Simulation summary

Si, (111) slab, 12.6-Å-thick slab passivated with hydrogen | HSE06 | theoretical band gap 1.66 eV [experimental value: bulk Si (diamond structure, Fd-3m): band gap = 1.12 eV]
Nb3CN2 in P-6m2, P substituting for C, 1 in 4 | SevenNet-0 (machine-learned potential) | substitution energy 0.45 eV
HfO2 in Pca21, Zr substituting for Hf, 25% Zr | WC | theoretical widest gap near the Fermi level 4.018 eV | theoretical gap between filled and empty levels 4.018 eV [experimental value: undoped HfO2 (monoclinic, P21/c): band gap = 5.8 eV]
GeSiO4 in P21/c, (010) surface, 6.5 Å film | HSE06@PBE | theoretical smallest direct gap 4.851 eV
TaNbN in P3m1 | PBEsol | volume 13.3 Å³ per atom
chalcopyrite AlCuSe2, neutral interstitial copper (Cu_i), 32-atom cell, chemical potentials of the pure elements | PBEsol | formation energy 2.25 eV
NiPdMn2 in P4/mmm, (110) slab, 8.1 Å thick | PBEsol | mean distance to the nearest neighbour 2.479 Å | distance between the film's outermost nuclei 6.182 Å | shortest distance between two atoms 2.360 Å
MoSe2, 2D sheet | PBE | ionization potential 5.28 eV
Ga4P3N in P-43m, neutral copper interstitial defect (Cu_i), supercell of 32 atoms | revPBE | density of states within about 0.4 eV of the Fermi level 0.077 states/eV per atom
GaAlIn2P4 in Cm | r2SCAN+D4 | formation energy -0.48 eV per atom
AlGaN2 in P3m1, neutral gallium vacancy (V_Ga), supercell of 36 atoms | PBEsol | net spin moment of the cell 3.002 μB | largest spin moment on one atom 0.424 μB
W3Nb2TaC5 in Cm | r2SCAN | mean distance from Nb to its 5 nearest neighbours 2.223 Å | mean distance from Ta to its 5 nearest neighbours 2.173 Å
SnNaN in P6_3mc, (11-20) slab, 10.0 Å thick | vdW-DF-C09 (remark: doubtful: it includes the strain energy of another functional's geometry) | surface energy 1.06 J/m²
Hg5STe4 in Imm2 | PBEsol | volume 32.6 Å³ per atom
GaAl2YN4 in P2/m | LDA | hole mass (harmonic mean over directions) 0.414 m_e
PtSTe in P3m1, (11-20) surface, 7.7 Å film | r2SCAN | work function 5.17 eV